DFT results

Q: What does r2SCAN+rVV10 give for O solute at the Mo(110)∥BLG coincidence-lattice interface (interfacial area of 1.12 nm² per solute, 16:22 surface-cell matching, rotated 6.2°, strains of -0.1% and -2.6% applied to the graphene) (remark: not checked against measurements; an idealized interface, with no sites tried inside the graphene)?
A: The free-surface segregation energy from an interstitial site in bulk Mo (negative if bound) (solute on the graphene fracture surface) is 1.10 eV.